Simulation summary

RaSb₂O₆ (#162), (10-11) facet, 11.0 Å thick layer by r²SCAN (remark: doubtful: the cell isn't fully relaxed) -> surface energy 0.8 J m⁻²